[PBEsol] ScAlN2 in P4/mmm, +1.2% biaxial strain in the (001) plane: V/N = 10.1 Å3/atom